DFT results

Calculations on a Ga atom (bonded to 5 O at 1.87 to 2.01 Å) (the higher in coupling of 2 such) in amorphous Ga2O3 (a-Ga2O3) (quenched, defect-free, sample ID 2) with HSE06 on r2SCAN geometries (remark: such values missed their lab check; a learned potential made the glass) yield a ⁷¹Ga quadrupolar coupling constant C_Q of 23.4 MHz.